Computed values

HfO2 in Pca21, Si on Hf's site next to Ti on Hf's site, charge -3, spin 3/2, about C1 symmetry, nucleus: O with 1 Si at 1.67 Å, 1 Hf at 2.11 Å and 1 Ti at 2.20 Å, 2.2 Å from the atom with the most spin by PBEsol on HSE06 geometries (remark: a state with opposed spins is lower; the ground state is unsure; the electron may be partly the host's own; the sign means little, as η is near 1) => ¹⁷O quadrupolar coupling constant C_Q -2.61 MHz
α-Al2O3 in R-3c, Cl-Ge pair (Cl(O)–Ge(Al)), charge +1, spin 1/2, about C1 symmetry, nucleus: O with 3 Al at 1.86 to 1.98 Å and 1 Ge at 1.95 Å, 1.95 Å from the atom with the most spin by HSE (remark: this charge is never the stable one; the sign means little, as η is near 1) => ¹⁷O quadrupolar coupling constant C_Q 2.61 MHz, quadrupole asymmetry parameter 0.92